[r2SCAN+rVV10//rev-vdW-DF2] HCO* on N(CH3)2-precovered Mo(321), 3.6 N(CH3)2 nm⁻², 1.11 nm² cell (remark: the same calculation in rev-vdW-DF2 missed its lab check on clean surfaces): ΔEf (vs. CH4(g), H2O(g), H2(g)) = 0.35 eV, coverage-induced change in adsorption energy from the clean surface (positive if weaker) = 0.14 eV
[optB88-vdW//rev-vdW-DF2] SiH3* on Si-terminated CoSi2(111) at a preadsorbed EtCp coverage of 3.4 nm⁻², 1.49 nm² cell (remark: the same calculation in rev-vdW-DF2 missed its lab check on clean surfaces; the surface itself rearranges; the layer has a lower arrangement that the search missed): reaction energy of formation from gaseous SiH4 and gaseous H2 = -0.91 eV
[optB88-vdW//rev-vdW-DF2] Al(CH3)3Cl adsorbed on Rh(100) (remark: the same calculation in rev-vdW-DF2 missed its lab check): formation energy referenced to solid Al and gas-phase CH4, HCl and H2 = -0.73 eV
[RPBE//rev-vdW-DF2] adsorbed CH3O on Al-terminated Al3Ta(110) carrying 10.8 pre-adsorbed O per nm², 1.4 nm² cell (remark: the same calculation in rev-vdW-DF2 missed its lab check on clean surfaces; the surface itself rearranges; the layer rearranges into a lower form than its reference; the layer has a lower arrangement that the search missed): ΔEf (vs. CH4(g), H2O(g), H2(g)) = -0.84 eV, coverage-induced change in adsorption energy from the clean surface (positive if weaker) = -1.04 eV